Formula & Symmetry & Case & Functional & Remark & Result \\
\hline
GeSi$_3$ & P$\bar{4}$m2, No. 115 & nitrogen at the germanium position (N$_{\mathrm{Ge}}$) & HSE06 & - & (+/0) thermodynamic transition level above the valence band edge 0.29 eV; (+/0) thermodynamic transition level below the conduction band edge 0.63 eV; (0/−) thermodynamic transition level above the valence band edge 0.79 eV; (0/−) thermodynamic transition level below the conduction band edge 0.13 eV \\
γ-germanium nitride & Fd$\bar{3}$m, No. 227 & phosphorus at the nitrogen position (P$_{\mathrm{N}}$), in equilibrium with the host's decomposition products & r2SCAN with HSE06 band edges & further charges may be stable & defect formation energy at the valence band maximum (q = +4) -0.09 eV; defect formation energy at the valence band maximum (q = +3) 1.40 eV \\
Mn$_4$P$_6$N$_{12}$S & I$\bar{4}$3m, No. 217 & T/K = 600 & r²SCAN & - & frequency ω at which the normalized cumulative κ$_L$ of 100 nm grains reaches 50% 88 cm⁻¹; frequency ω at which the normalized cumulative κ$_L$ of 100 nm grains reaches 90% 455 cm⁻¹ \\
CuAu$_2$F$_6$ & C2/c, No. 15 & Mössbauer hyperfine parameters of 197Au & r²SCAN & - & Mössbauer quadrupole splitting of gold -2.92 mm/s; electric field gradient (EFG) V$_{zz}$ at gold nuclei -25.2 ×10²¹ V/m²; EFG asymmetry parameter η at the Au site 0.76 \\